HSE06 gives Ga$_\text{Ge}$[0] (site 2 of 3) in La$_{2}$Zn$_{3}$GaGe$_{4}$ (P$\bar{4}$m2, no. 115) (supercell size: 30 atoms, reference: pure elements) (remark: doubtful: it includes the strain energy of another functional's geometry) a defect formation enthalpy ΔH$_{f}$ of -0.28 eV.
PET-OMat-S (machine-learned potential) gives Cu2GaAsSe4 (I-42m) (remark: without LO-TO splitting) a highest Γ-point phonon frequency of 215 cm⁻¹.